wurtzite GaN, Li_Ga–Hᵢ pair, charge -1, C3v symmetry, local vibrational mode: the 2nd highest of 6, a bend or wag of H across its bond to N, 2-fold degenerate / r2SCAN / mode kinetic energy fraction on the defect H 0.63 / fraction of the mode's kinetic energy on one N atom 1.01 Å from the defect H atom 0.19 / mode kinetic energy fraction on the defect Li 0.05
4H-SiC (P63mc), interstitial H, 4H polytype, charge +1, Cs symmetry, local vibrational mode: the 3rd highest of 3, mostly of atoms other than the defect's H, in a phonon gap / r2SCAN / fractional contribution to the mode kinetic energy from a C neighbour 1.11 Å away from the H of the defect 0.61 / kinetic energy fraction of the mode localized on a Si atom near the defect 0.08 / mode kinetic energy fraction on the defect H 0.04
β-N₄Si₃ (P6₃/m), C_Si–P_Si pair, charge +1, Cs symmetry, local vibrational mode: the 3rd highest of 5 / r2SCAN / mode kinetic energy fraction on the defect C 0.59 / fraction of the mode's kinetic energy on an N atom 1.41 Å from the defect's C (larger fraction of 2 such atoms) 0.10 / proportion of the vibrational mode's kinetic energy carried by an N neighbour 1.41 Å away from the C of the defect (lesser share of 2 such neighbours) 0.09 / fraction of the mode's kinetic energy on one N atom 1.38 Å from the defect C atom 0.04 / tilt of the defect C atom's oscillation direction away from the c-axis 1 degrees
Si-I, As_Si–Nᵢ pair, charge 0, Cs symmetry, local vibrational mode: the 3rd highest of 3 / r2SCAN / fractional contribution to the mode kinetic energy from a Si neighbour 1.80 Å away from the N of the defect 0.54 / fractional contribution to the mode kinetic energy from a Si neighbour 1.73 Å away from the N of the defect 0.16 / mode kinetic energy fraction on the defect N 0.14 / fractional contribution to the mode kinetic energy from a Si neighbour 1.71 Å away from the N of the defect 0.06
monoclinic HfO₂ (P2₁/c), Si_Hf–Cuᵢ pair, charge -1, C1 symmetry, local vibrational mode: the highest of 2, mainly a stretch of O-Si / r2SCAN (remark: may lie within the host's longitudinal optical band) / fraction of the mode's kinetic energy on an O atom 1.68 Å from the defect's Si (larger fraction of 2 such atoms) 0.61 / mode kinetic energy fraction on the defect Si 0.17 / proportion of the vibrational mode's kinetic energy carried by an O neighbour 1.68 Å away from the Si of the defect (lesser share of 2 such neighbours) 0.06 / fraction of the mode's kinetic energy on one O atom 1.73 Å from the defect Si atom 0.03
β-Ga₂O₃ (C2/m), C_O–Hᵢ pair, charge -1, at a 3-fold site of O, Cs symmetry, local vibrational mode: the 3rd highest of 4, a bend or wag of H across its bond to C / r2SCAN / mode kinetic energy fraction on the defect H 0.85 / mode kinetic energy fraction on the defect C 0.11
α-quartz O₂Si (P3₂21), B_Si–F_O pair, charge 0, C1 symmetry, local vibrational mode: the 2nd highest of 5 / r2SCAN / mode kinetic energy fraction on the defect B 0.53 / fraction of the mode's kinetic energy on an O atom 1.37 Å from the defect's B (largest fraction among 3 such atoms) 0.16 / kinetic energy distribution (KED) fraction for the 2nd most contributing of 3 O atoms located 1.37 Å from the defect B 0.15 / fractional contribution to the mode's kinetic energy from the 3rd largest contributor of 3 oxygen atoms 1.37 Å from the defect's boron 0.03 / tilt of the defect B atom's oscillation direction away from the c-axis 70 degrees
corundum (Al₂O₃), C_Al–V_Al pair, charge -3, C3 symmetry, local vibrational mode: the highest of 2, 2-fold degenerate / r2SCAN / mode kinetic energy fraction on the defect C 0.71 / fraction of the mode's kinetic energy on an O atom 1.39 Å from the defect's C (largest fraction among 3 such atoms) 0.08 / kinetic energy distribution (KED) fraction for the 2nd most contributing of 3 O atoms located 1.39 Å from the defect C 0.08 / fractional contribution to the mode's kinetic energy from the 3rd largest contributor of 3 oxygen atoms 1.39 Å from the defect's carbon 0.08
monoclinic O₂Zr, Fᵢ–Hᵢ pair, charge +1, C1 symmetry, local vibrational mode: the highest of 2, mainly a stretch of O-H / r2SCAN / mode kinetic energy fraction on the defect H 0.94 / fraction of the mode's kinetic energy on one O atom 0.97 Å from the defect H atom 0.06